gaseous Ti(MeCp)(OH)3; PBE0-D3(BJ); d_min(Ti-C), central atom to ligand: 2.365 Å; upper end of the range of central Ti to ligand C distances: 2.414 Å; d_min(Ti-O), central atom to ligand: 1.813 Å; upper end of the range of central Ti to ligand O distances: 1.843 Å; intrinsic atomic orbital partial charge on the central titanium: 1.48 e; QTAIM charge on the central Ti: 2.21 e
gaseous [Ti(CF3)4]2; PBE0-D3(BJ) (remark: a species has a lower, rearranged form); d_min(Ti-C), central atom to ligand: 2.107 Å; upper end of the range of central Ti to ligand C distances: 2.815 Å; intrinsic atomic orbital partial charge on the central titanium: 1.19 e; QTAIM charge on the central Ti: 2.00 e; distance between the two central atoms: 4.170 Å
gaseous TiCp2(OtBu)2; PBE0-D3(BJ); d_min(Ti-C), central atom to ligand: 2.422 Å; upper end of the range of central Ti to ligand C distances: 2.477 Å; d_min(Ti-O), central atom to ligand: 1.810 Å; upper end of the range of central Ti to ligand O distances: 1.829 Å; intrinsic atomic orbital partial charge on the central titanium: 1.38 e; QTAIM charge on the central Ti: 2.09 e
gaseous TiCp2HMe; PBE0-D3(BJ); d_min(Ti-C), central atom to ligand: 2.140 Å; upper end of the range of central Ti to ligand C distances: 2.392 Å; Ti-L bond length (L bound through H): 1.690 Å; intrinsic atomic orbital partial charge on the central titanium: 1.14 e; QTAIM charge on the central Ti: 1.77 e
gaseous Ti(C5Me5)(OEt)3; PBE0-D3(BJ); d_min(Ti-C), central atom to ligand: 2.353 Å; upper end of the range of central Ti to ligand C distances: 2.406 Å; d_min(Ti-O), central atom to ligand: 1.793 Å; upper end of the range of central Ti to ligand O distances: 1.843 Å; intrinsic atomic orbital partial charge on the central titanium: 1.43 e; QTAIM charge on the central Ti: 2.17 e
gaseous TiCp(NH2)3⁻, doublet, anion of: triamido(cyclopentadienyl)titanium; ωB97X-D3(BJ); shortest center-to-ligand Ti-C distance: 2.402 Å; largest Ti–C separation between centre and ligand: 2.533 Å; centre-to-ligand Ti–N distance: 2.000 Å; smallest Cp–Ti–N bond angle: 108 degrees; widest Cp-Ti-N bond angle: 121 degrees; N-Ti-N bond angle (min.): 89 degrees
gaseous TiCpMe, name: (cyclopentadienyl)(methyl)titanium; ωB97X-D3(BJ); shortest center-to-ligand Ti-C distance: 2.168 Å; largest Ti–C separation between centre and ligand: 2.406 Å; angle between the Ti–C bond and the Ti–Cp centroid vector: 173 degrees
gaseous TiCp2Cl⁻, triplet, anion of: chlorobis(cyclopentadienyl)titanium; ωB97X-D3(BJ); shortest center-to-ligand Ti-C distance: 2.364 Å; largest Ti–C separation between centre and ligand: 2.428 Å; Ti-Cl internuclear distance: 2.504 Å; angle between the Ti–Cl bond and the Ti–Cp centroid vector: 109 degrees; angle between the Ti–Cp centroid vectors: 142 degrees
gaseous TiCpF3⁺, doublet, cation of: (cyclopentadienyl)trifluorotitanium; ωB97X-D3(BJ); shortest center-to-ligand Ti-C distance: 2.434 Å; largest Ti–C separation between centre and ligand: 2.507 Å; centre-to-ligand Ti–F distance: 1.729 Å; smallest Cp–Ti–F bond angle: 108 degrees; widest Cp-Ti-F bond angle: 115 degrees; F-Ti-F bond angle (min.): 107 degrees
gaseous TiCp(NEtMe)3; PBE0-D3(BJ); d_min(Ti-C), central atom to ligand: 2.394 Å; upper end of the range of central Ti to ligand C distances: 2.438 Å; d_min(Ti-N), central atom to ligand: 1.914 Å; upper end of the range of central Ti to ligand N distances: 1.934 Å; intrinsic atomic orbital partial charge on the central titanium: 1.29 e; QTAIM charge on the central Ti: 2.04 e